Calculated properties

BaCuGaP2 (space group I-4m2) by GGA-PBE → lattice constant a 3.967 Å, lattice constant c 13.29 Å
ordered Ga2Se1.5S1.5 (space group P1) by GGA-PBE → theoretical band gap 1.15 eV
HfGeZrTiO8 (space group P2) by GGA-PBEsol → bulk modulus 188 GPa
HfTiSe4 (space group C2/m), sheet, 1 layer by rVV10 → cleavage energy 0.41 J/m2